First-principles data

LAK on r2SCAN geometries gives an O atom (of a hydroxyl; neighbours Ga at 1.89 Å (which has 4 O), Zn at 2.14 Å (4 O), Zn at 2.43 Å (4 O); H at 0.980 Å; 0.98 Å from the defect) at interstitial H (charge -1; as a hydroxyl; nearest metals Ga at 2.3 Å, Ga at 2.4 Å, Ga at 2.7 Å, Zn at 2.7 Å and Zn at 2.7 Å) in amorphous InGaZnO4 (remark: such values missed their lab check; a learned potential made the glass; the structure isn't a minimum in HSE06; it may ionize in a larger cell; metals trap two of the electrons, and in HSE06 such forms are almost never as stable as charge +1; includes a lasting rearrangement of the glass) a C_Q (e²qQ/h) of ¹⁷O of -5.81 MHz and an electric field gradient asymmetry parameter of 0.62.